rutile germanium dioxide, +4.5% [001]/[110] shear strain / rigid-ion Morse (force field) / E(ε) − E(0): 10.08 meV/atom / shear stress component: 7.650 GPa
FrTl2NbS4 (I-42m, #121), uniaxial strain ∥ [110]: +0.8% / PET-MAD-S 1.6+D3(BJ) (machine-learned potential) / E(ε) − E(0): -0.778 meV/atom / uniaxial stress σ (positive in tension): -0.385 GPa
Ni2B (I4/mcm), -2.4% uniaxial strain along [001] / PET-OMAD-S (machine-learned potential) / E(ε) − E(0): 4.377 meV/atom / uniaxial stress σ (positive in tension): -6.930 GPa
indium nitride (InN), uniaxial strain ∥ [11-20]: -2.4% / PBE0 / E(ε) − E(0): 5.175 meV/atom / uniaxial stress σ (positive in tension): -4.359 GPa
NaLiCdO2 (P3m1), +3% biaxial strain in the (11-20) plane / MACE-MPA-0 (machine-learned potential) / E(ε) − E(0): 7.355 meV/atom / mean in-plane normal stress in the tension-positive convention: 2.843 GPa
SnSi5C6 (P3m1, #156), (0001)-plane biaxial strain: -2.4%, cell clamped out of plane / DFT-PBEsol / E(ε) − E(0): 23.01 meV/atom / mean in-plane normal stress in the tension-positive convention: -14.31 GPa
SrB2PtO6 (R-3, #148), +2% biaxial strain parallel to (11-20) / PET-MAD-S 1.6 (machine-learned potential) / E(ε) − E(0): 5.532 meV/atom / mean in-plane normal stress in the tension-positive convention: 3.737 GPa
Pb3SnSeTe3 (P4/mmm, #123), +3% biaxial strain parallel to (001) / DFT-PBEsol / E(ε) − E(0): 21.98 meV/atom / mean in-plane normal stress in the tension-positive convention: 3.402 GPa
Si4C3Ge (P-43m), +3% biaxial strain in the (001) plane / DFT (LDA) / E(ε) − E(0): 20.96 meV/atom / mean in-plane normal stress in the tension-positive convention: 8.879 GPa
ordered Sc0.5Al0.5N (R3m, #160), +3% biaxial strain parallel to (0001) / PET-OMAD-S (machine-learned potential) / E(ε) − E(0): 20.64 meV/atom / mean in-plane normal stress in the tension-positive convention: 8.496 GPa
Co2ZrGe2 (I4/mmm, #139), +1.6% biaxial strain parallel to (110) / PET-OMat-S (machine-learned potential) / E(ε) − E(0): 6.810 meV/atom / mean in-plane normal stress in the tension-positive convention: 4.567 GPa
ordered InSe0.5S0.5 (Cm, #8), uniaxial strain ∥ [010]: -1% / MACE-MPA-0+D3(BJ) (machine-learned potential) / E(ε) − E(0): 0.448 meV/atom / uniaxial stress σ (positive in tension): -0.576 GPa
scheelite-type zirconium germanate, -0.8% biaxial strain parallel to (100) / PET-OMAD-S (machine-learned potential) / E(ε) − E(0): 1.504 meV/atom / mean in-plane normal stress in the tension-positive convention: -2.948 GPa
Be3HgTe4 (P-43m, #215), -1.5% biaxial strain parallel to (110) / PET-OMAD-S (machine-learned potential) / E(ε) − E(0): 3.510 meV/atom / mean in-plane normal stress in the tension-positive convention: -1.529 GPa
InGaB2N4 (I-42m), +0.8% biaxial strain in the (110) plane / DFT-r2SCAN / E(ε) − E(0): 1.874 meV/atom / mean in-plane normal stress in the tension-positive convention: 4.390 GPa
potassium niobate (KNbO3) (Amm2, #38), -1.2% biaxial strain parallel to (001) / revTPSS / E(ε) − E(0): 4.343 meV/atom / mean in-plane normal stress in the tension-positive convention: -4.014 GPa
Sn2HfSiO6 (R3), -1% biaxial strain in the (0001) plane / r2SCAN+rVV10 / E(ε) − E(0): 2.509 meV/atom / mean in-plane normal stress in the tension-positive convention: -2.708 GPa
Pb4S2SeTe (P4mm, #99), uniaxial strain ∥ [100]: +4.5% / DFT-PBEsol / E(ε) − E(0): 9.068 meV/atom / uniaxial stress σ (positive in tension): 2.260 GPa
In2TeSe (Cm), +3% uniaxial strain along [010] / optB88-vdW (remark: doubtful: it relaxed to a cell whose proportions differ from the given one's by over 8%) / E(ε) − E(0): 3.185 meV/atom / uniaxial stress σ (positive in tension): 1.115 GPa
Y2ScInN4 (Cmmm), +2.4% biaxial strain in the (001) plane / PET-OMat-S (machine-learned potential) / E(ε) − E(0): 16.23 meV/atom / mean in-plane normal stress in the tension-positive convention: 7.788 GPa
BaSrPb4Te6 (C2/m, #12), uniaxial strain ∥ [010]: -3.6% / PET-OMAD-S (machine-learned potential) / E(ε) − E(0): 4.804 meV/atom / uniaxial stress σ (positive in tension): -1.167 GPa
MgCd4S2Se3 (Imm2, #44), (001)-plane biaxial strain: +3%, cell clamped out of plane / PET-OMat-S (machine-learned potential) / E(ε) − E(0): 15.00 meV/atom / mean in-plane normal stress in the tension-positive convention: 2.715 GPa
ordered Ga0.75Al0.25N (R3m, #160), uniaxial strain ∥ [11-20]: +0.8% / PET-OMat-S (machine-learned potential) / E(ε) − E(0): 0.674 meV/atom / uniaxial stress σ (positive in tension): 2.304 GPa
Ir3Ga2Al (P4/mmm, #123), -0.75% biaxial strain parallel to (001) / DFT (LDA) / E(ε) − E(0): 1.510 meV/atom / mean in-plane normal stress in the tension-positive convention: -1.029 GPa